Simulation summary

| formula | space group | system | method | result |
|---|---|---|---|---|
| tetragonal WGe2 | No. 139 | +0.75% uniaxial strain parallel to [100] | PET-OMAD-S (machine-learned potential) | E_strain 0.777 meV per atom; longitudinal stress in uniaxial tension (+) or compression (−) 2.164 GPa |
| MgB2C2 | Pnnm | +5.4% shear strain between [010] and [001] | r2SCAN+D3(BJ)-ATM | E_strain 5.751 meV per atom; shear stress σ_s 3.736 GPa |
| rhombohedral AlAgS2 | No. 166 | -3.6% uniaxial strain parallel to [1-100] | DFT-PBEsol | E_strain 7.011 meV per atom; longitudinal stress in uniaxial tension (+) or compression (−) -3.141 GPa |
| wurtzite SiC | - | under +1.5% shear between [1-100] and [0001] | DFT (LDA) | E_strain 1.120 meV per atom; shear stress σ_s 2.309 GPa |
| Rb2PdF3Cl | Amm2 | +6.75% shear strain between [001] and [010] | DFT-r2SCAN | E_strain 4.276 meV per atom; shear stress σ_s 0.907 GPa |
| rhombohedral Al4C3 | R-3m | +2.4% uniaxial strain along [11-20] | DFT-PBEsol | E_strain 5.488 meV per atom; longitudinal stress in uniaxial tension (+) or compression (−) 6.318 GPa |
| tetragonal ZnBeGe2As4 | No. 82 | +1% [110] uniaxial strain, lateral dimensions fixed | WC | E_strain 0.871 meV per atom; longitudinal stress in uniaxial tension (+) or compression (−) 1.366 GPa |
| tetragonal NiCo2RuSi8 | No. 123 | (001)-plane biaxial strain: +1% | DFT-PBEsol | E_strain 0.833 meV per atom; avg. in-plane stress (+ = tension) 0.949 GPa |
| In4AlP4Sb | Imm2 | +1.5% uniaxial strain along [010], other dimensions held | DFT-r2SCAN | E_strain 2.157 meV per atom; longitudinal stress in uniaxial tension (+) or compression (−) 1.732 GPa |
| monoclinic Pb4SSe2Te | No. 10 | (001)-plane biaxial strain: -1.6% | BEEF-vdW | E_strain 3.396 meV per atom; avg. in-plane stress (+ = tension) -1.071 GPa |
| monoclinic SnPbSSe | No. 10 | -1.5% uniaxial strain parallel to [100] | GAM | E_strain 1.271 meV per atom; longitudinal stress in uniaxial tension (+) or compression (−) -0.876 GPa |
| monoclinic GaAlIn4N6 | No. 6 | +2% [100] uniaxial strain, lateral dimensions fixed | PET-OMat-S (machine-learned potential) | E_strain 4.318 meV per atom; longitudinal stress in uniaxial tension (+) or compression (−) 4.779 GPa |